DFT results

GdScWO6 in Pna21 by r2SCAN with the gap of HSE06, with independent particles → 193 nm k value of the film 1.26, film refractive index at 193 nm 2.20
La₄IrO₇ in No. 12 by r2SCAN, with independent particles → 193 nm k value of the film 1.05, film refractive index at 193 nm 2.59, thickness giving an optical density (OD) of 3 at a wavelength of 193 nm 97 nm
LaOs₂B₂ in No. 70 by r2SCAN, with independent particles → 193 nm k value of the film 1.90, film refractive index at 193 nm 2.10, thickness giving an optical density (OD) of 3 at a wavelength of 193 nm 55 nm
BaSr2Ca2Ge2N6 in C2/m by r2SCAN with the gap of HSE06, with independent particles → 193 nm k value of the film 1.23, film refractive index at 193 nm 2.25
Ca2SbI in R3m by r2SCAN with the gap of HSE06, with independent particles → 193 nm k value of the film 1.63, film refractive index at 193 nm 1.85
KAgTa₂O₆ in No. 155 by r2SCAN with the gap of HSE06, with independent particles → 193 nm k value of the film 1.20, film refractive index at 193 nm 2.48
SrSbO₂I in No. 63 by r2SCAN+rVV10 with the gap of HSE06, with independent particles → 193 nm k value of the film 1.27, film refractive index at 193 nm 2.61
Ta3Ge in P42/n by r2SCAN, with independent particles → 193 nm k value of the film 2.22, film refractive index at 193 nm 2.20, thickness giving an optical density (OD) of 3 at a wavelength of 193 nm 47 nm
Ca₆Pd₃PtO₁₂ in No. 2 by r2SCAN with the gap of HSE06, with independent particles → 193 nm k value of the film 1.07, film refractive index at 193 nm 2.50
Hf₄IrPt₃Sn₄ in No. 215 by r2SCAN, with independent particles → 193 nm k value of the film 2.54, film refractive index at 193 nm 1.96, thickness giving an optical density (OD) of 3 at a wavelength of 193 nm 41 nm
Nb₂CSb in No. 160 by r2SCAN, with independent particles → 193 nm k value of the film 2.68, film refractive index at 193 nm 2.02
Co₂Si in No. 62 by r2SCAN, with independent particles → 193 nm k value of the film 1.84, film refractive index at 193 nm 2.41, thickness giving an optical density (OD) of 3 at a wavelength of 193 nm 56 nm
In5SnSb3Te in P1 by r2SCAN+rVV10 with the gap of HSE06, with independent particles → 193 nm k value of the film 2.14, film refractive index at 193 nm 0.87
Pd₃AuO₄ in No. 65 by r2SCAN, with independent particles → 193 nm k value of the film 1.62, film refractive index at 193 nm 2.00
Sn₃WO₆ in No. 2 by r2SCAN with the gap of HSE06, with independent particles → 193 nm k value of the film 1.31, film refractive index at 193 nm 2.14
CdZn₂TeIBr₃ in No. 20 by r2SCAN with the gap of HSE06, with independent particles → 193 nm k value of the film 1.18, film refractive index at 193 nm 2.30